non-SCC DFTB (tight binding) gives 3C-SiC in No. 216 a relative total energy (P3m1 phase taken as zero) of -6.78 meV atom⁻¹.